Simulation summary

At the B3LYP-D4/C-PCM with no outer waters level, the monocation [VO2(C2H5NO2)2(H2O)]⁺ in water solution (trigonal bipyramidal, singlet, ligand bound by 2 carboxyl O, protonated at amine N ×2; ligand, in any protonation state: glycinate) shows a V–O(carboxy) bond length, shortest of 1.974 Å, a max r(V–O) for bound carboxyl O of 1.981 Å, a V–O(oxo) bond distance of 1.611 Å and a d(V–OH2) of 2.127 Å.
At the ωB97X-D3(BJ) level, the transition state for conversion of Sn(CH3)3I and HI into Sn(CH3)2I2 and CH4 by homogeneous vapor-phase protonolysis (singlet path) shows a d(Sn–C) of the breaking bond of 2.28 Å, a breaking-bond Sn-C MBO of 0.72, a d(H–I) of the breaking bond of 1.91 Å, a breaking-bond H-I MBO of 0.53, a distance between the Sn and I atoms of the bond being made of 3.27 Å and a BO_Mayer(Sn–I) of the forming bond of 0.30.
At the r²SCAN with a full core hole level, an O atom (neighbours Ga at 1.81 Å (which has 4 O), Zn at 1.90 Å (4 O), Zn at 1.92 Å (4 O)) in amorphous InGaZnO4 with a low mass density of 4.75 g cm⁻³ (defect-free, quenched sample 5, 1 eV broadening, energy scale calibrated to ZnO's measured peak) (remark: such values missed their lab check; a learned potential made the glass) shows a leading-edge position of the O K-edge XAS at σ_abs = 0.25 Mb of 532.57 eV, an absorption-weighted mean photon energy ⟨E⟩ at the O K edge from 528 to 548 eV of 538.57 eV, a 1st peak energy in O K-XANES (of 2 peaks) of 535.0 eV and a position of the 2nd of 2 oxygen K-edge absorption peaks of 547.0 eV.
According to DFT (r2SCAN), a pair made of cadmium substituting for gallium and fluorine at an interstitial site (Cd_{Ga}–F_{i}) in wurtzite gallium nitride (in its lowest form at each charge) (remark: the pair may not be bound; not checked against measurements) has a relaxation volume ΔV_rel of the -2 charge state, Fermi energy at the valence band edge of 17.0 Å³, a defect relaxation volume in charge state -2 at EF = E_CBM of 5.6 Å³, a strain derivative of the defect formation energy, dE_f/dε, for biaxial tension in the (001) plane, q = -2, EF at the VBM of -279 meV/%, a strain derivative of the defect formation energy for uniaxial stress along [100] (tensile strain positive), charge state -2, EF at the VBM, minimum over defect orientations of -103 meV/% and a maximum strain derivative of the defect formation energy over orientations, uniaxial tension along [100], charge state -2, Fermi level at the VBM of -90 meV/%.
At the DFT (r2SCAN) level, Ru substituting for Sc at the Σ11 (113)[1-10] symmetric tilt grain boundary in L12 Al3Sc (substituting on the most open Sc site, one solute atom per 1.11 nm²) (remark: not checked against measurements) shows an energy change on moving the solute from a substitutional site in bulk Al3Sc to the segregation site of 0.29 eV.
According to HSE06-D3(BJ)//r²SCAN+rVV10, the etch step (*N)SiCl3 + HF(g) → *NH + SiCl3F(g) (HF breaking the last Si-N back bond; once the site has reacted with 2 HCl) on β-Si3N4(0001) surface with 6.0 Cl atoms and 6.0 NH groups per nm² (1.50 nm² cell) (remark: includes the strain of a crowded layer; one edge is a state of the slab's back) has a theoretical electronic band gap of the thin slab prior to the step, with surface states included of 5.02 eV, a slab HOMO energy vs. vacuum before the reaction step of -7.13 eV, a lowest unoccupied level of the slab relative to the vacuum level before reaction of -2.11 eV, a theoretical band gap of the thin slab at the transition state, including surface states of 4.99 eV, a theoretical thin-slab E_gap incl. surface states after reaction and desorption of any volatile product of 5.00 eV and a vacuum-referenced energy of the slab's highest occupied state after reaction and desorption of any volatile product of -6.90 eV.
According to optB88-vdW//rev-vdW-DF2, Al(Me-amd)(C2H5)2* on mixed Al/Co-terminated CoAl(110) (Me-amd: N,N'-dimethylacetamidinate) (remark: the same calculation in rev-vdW-DF2 missed its lab check on binding energies) has a Gibbs free energy change on adsorption (harmonic) at 200 °C and 10 Pa of -0.28 eV and a Gibbs free energy change on adsorption (harmonic) at 300 °C and 10 Pa of 0.07 eV.
At the rev-vdW-DF2 level, SiHCl2 adsorbed on Si-terminated tetragonal MoSi2(112) precovered with 14.5 F per nm² (1.24 nm² cell) (remark: the surface itself rearranges; the layer rearranges into a higher form than its reference, and a lower one may exist; an adsorbed state may be short-lived; the layer has a lower arrangement that the search missed; may include a further rebuilding of the surface) shows a shortest Si_ads–Si_surf distance of 2.42 Å, an adsorbate Cl–Si bond length of 2.05 Å and an adsorbate Si–H bond length of 1.49 Å.
According to rev-vdW-DF2, the reaction MoF6* → MoF5* + F* on Si-terminated Mo3Si(110) precovered with 5.2 I per nm² (1.35 nm² cell) (remark: this method missed its lab check on clean surfaces' barriers; it binds differently on the clean surface) has a transition-state energy relative to that on the clean surface, both referenced to the gas phase of 0.21 eV.
According to DD-RSH-CAM, Pt on Sc's site in ScAl7N8 (Cm) (an ordered alloy) (remark: spin-orbit coupling matters here, and is left out; less sure for a partly filled d or f shell) has a charge-state transition level (1+/2+) referenced to the VBM of 1.36 eV, a charge-state transition level (1+/2+) under the CBM of 4.64 eV, a charge-state transition level (0/1+) referenced to the VBM of 2.18 eV, a charge-state transition level (0/1+) under the CBM of 3.83 eV, a charge-state transition level (1-/0) referenced to the VBM of 3.57 eV and a charge-state transition level (1-/0) under the CBM of 2.44 eV.
According to DD-PBE0 on HSE06 geometries, a pair made of a substitutional oxygen atom and a substitutional oxygen atom (OC–OC) in carbon (Fd-3m) (charge -1, spin 1/2, about Cs symmetry, nucleus: C with 4 C at 1.48 to 1.55 Å, 1.48 Å from the atom with the most spin, mean of 2 alike) has a ¹³C isotropic hyperfine parameter a_iso of -24.3 MHz, a b(¹³C) (where A∥ = a + 2b) of 1.15 MHz and a net spin within the atom's Voronoi cell of -0.003 electrons.
According to hybrid DFT (HSE06), rhenium substituting for magnesium (ReMg) in MgZn7Se8 (F-43m) (an ordered alloy) has a PL band width W(300 K) for electron capture by the +2 state of 0.27 eV.
According to r²SCAN+rVV10, the etch step (*Si)2(*SiH)SiH + H(g) → (*Si)2SiH2 + *SiH (H• breaking the Si-Si dimer bond; doped with P; P in place of a subsurface Si, two bonds from the site) on Si(100)-(2×1), with one H on each dimer atom (1.18 nm² cell) (remark: for very heavy doping, and the dopant's effect is uncertain by about 0.1 eV) has a change in outward dipole moment per cell from the initial surface to the adsorbed products of -0.25 e Å.
According to DFT (LDA), Mg,Nb-codoped polar orthorhombic HfO2 (Pca2₁) with 6.25% Mg and 12.5% Nb on the cation sites (stress-free, one quasi-random Hf26Nb4Mg2O64 cell, single domain, axis 1 the long one and 3 along the polarization as counted from fluorite) (remark: not checked against measurements) has a piezoelectric modulus e33 of -1.50 C/m², a piezoelectric modulus e31 of -1.62 C/m², a piezoelectric modulus e32 of -1.51 C/m², a piezoelectric modulus e15 of -0.18 C/m² and a piezoelectric modulus e24 of 0.72 C/m².
According to r²SCAN + harmonic transition-state theory, Cl migration by the interstitial mechanism in MoN (Pnma) (at rest Cl takes a site of N and pushes that atom out, in the slowest direction, along [001]) (remark: not checked against measurements; the small cell strains the interstitial, raising its energy; the small cell strains the saddle, raising its energy; an unconverged hop may be higher; a lower path may have been missed; most of the impurity would be trapped at vacancies, so a measured diffusivity would be lower) has a log10 of the diffusion coefficient in m²/s at 100 °C of -74.8, a log10 of the diffusion coefficient in m²/s at 400 °C of -44.3, a log10 of the diffusion coefficient in m²/s at 800 °C of -30.3, an effective activation energy of diffusivity, −kB d(ln D)/d(1/T), at 400 °C of 5.06 eV and a common logarithm of the diffusion frequency factor D₀ in m²/s at 400 °C of -6.4.
According to r²SCAN-D4//ωB97X-D3(BJ), the gas-phase dissociative electron attachment e⁻ + Ga(NH2)(NHtBu)2 → Ga(NH2)(NHtBu) + NHtBu⁻ (remark: not checked against measurements) has a thermochemical threshold Eth(0 K) of 2.65 eV.